Simulation summary

* α-cristobalite SiO2(101) with 4.9 single silanols per nm², band of the Si-O stretch of OH bonded to Si (mixed with the motion of the slab's own bonds; bend of OH bonded to Hf and Si; 6 modes per cell) at the reacting site after the step O-H* + Hf(OiPr)4 → O-Hf(OiPr)3* + iPrOH, 1.6 nm² cell: PBEsol (remark: not checked against measurements; another conformer than in r2SCAN+rVV10; the product may have lower forms; rough, from few k-points) infrared intensity (per cell, summed over both in-plane directions) 620 km/mol